Crystal; Symmetry; Method; Volume [Å³/atom]
K4ThPu3S8; R-3m; r²SCAN+rVV10; 27.2